Simulation summary

ordered Hg0.5Zn0.5S (space group P-4m2), S on the Zn site, at the allowed chemical potentials that minimize its formation energy; r2SCAN with HSE06 band edges; formation energy with Fermi level in mid gap 1.80 eV
Li(NH3)BH4 (space group Pnma), H vacancy, site 4c at 0.26 0.25 0.95, in equilibrium with the phases into which the crystal would decompose; r2SCAN+rVV10 with HSE06 band edges; formation energy with Fermi level in mid gap 1.04 eV
Sr5Bi3(10-11) slab (space group P6_3/mcm), SrBi-terminated, with Sr beneath and, on the other side, Sr-terminated, with Bi beneath; r2SCAN+rVV10; mean surface energy 0.71 J/m²; mean tensile surface stress averaged over directions -0.2 N/m
K2GeAs2 (space group Ibam), C dopant on an As site; r2SCAN+rVV10 with HSE06 band edges; unpaired electrons (charge 0) 1; unpaired electrons (charge -1) 0.00
BaSnSi3O9 (space group P-6c2), Al dopant on a Si site; hybrid DFT (HSE06) (remark: further charges may be stable); transition level above valence band (0/-1) 1.11 eV; transition level below conduction band (0/-1) 4.69 eV
MgAu2F8(11-1) slab (space group C2/m), F-terminated, with F, Au (out of AuF), F (out of AuF), F and Mg beneath, from the bulk band edges; r2SCAN+rVV10; ionization energy 8.6 eV
laurite (RuS2), Br dopant on a S site; r2SCAN with HSE06 band edges (remark: further charges may be stable); transition level above valence band (+1/0) 1.57 eV; transition level below conduction band (+1/0) 0.17 eV
Ge, Be migration by the interstitial mechanism, diamond-cubic, charge +2; RPA+ on r2SCAN's orbitals; migration barrier (in all three dimensions) 0.12 eV